Computed values

| Formula | Case | Functional | Remark | Result |
|---|---|---|---|---|
| initially bare Ru(0001), after adsorbing 7.9 Cl per nm² | removal of one surface atom as RuCl4(g), 0.76 nm² cell | rev-vdW-DF2//r2SCAN+rVV10 | not checked against measurements; an upper bound | removal energy of the most easily removed site found, with surface species providing any ligands 8.25 eV |
| a-Al₂O₃/a-InGaZn₄O₇ stack | added N atom (bonded to 1 H at 1.02 Å and 3 Zn at 1.94 to 2.03 Å; 2.0 Å into the amorphous InGaZn4O7 from the interface) at N on O's site with added H (charge 0; 1.7 Å into the amorphous InGaZn4O7 from the interface) in a stack | HSE06 | one small model of the interface; a lower structure may be missing | nitrogen partial atomic charge (IAO scheme, ground state) -1.54 e |
| m-HfO₂ | Au_{Hf}, charge +2, spin 1/2, about C1 symmetry, nucleus: O with 1 Au at 2.01 Å and 2 Hf at 2.16 to 2.22 Å, 2.64 Å from the atom with the most spin | r2SCAN on HSE06 geometries | - | CQ(¹⁷O) -10.5 MHz; net spin within the atom's Voronoi cell 0.042 electrons |
| gas-phase dissociative electron attachment e⁻ + MoCpBr2 → MoCpBr⁻ + Br | - | ωB97M-V//ωB97X-D3(BJ) | not checked against measurements | thermochemical threshold Eth(0 K) 2.28 eV |